Computed values

Task: estimate the hybrid DFT (HSE06) result for Pb5SSe3Te (I4mm) (-0.75% uniaxial strain along [001]).
Answer: lowest zone-centre optic mode frequency (negative when imaginary) -63.89 1/cm

Q: What does DFT (r2SCAN) give for Sb3Se2 (R-3m)?
A: The lowest zone-centre optic mode frequency (negative when imaginary) is 29.89 1/cm.

Q: What does DFT (PBEsol) give for PtGe2 (Pnnm) (+2.4% uniaxial strain along [001])?
A: The lowest zone-centre optic mode frequency (negative when imaginary) is 73.54 1/cm.

Q: What does DFT (r2SCAN) give for Na4AuIBrCl (P2/m) (+1.6% uniaxial strain along [001], other dimensions held)?
A: The lowest zone-centre optic mode frequency (negative when imaginary) is 37.59 1/cm, the orientationally averaged electronic relative permittivity εr,∞ is 3.432 and the static refractive index n(0) averaged over directions is 1.853.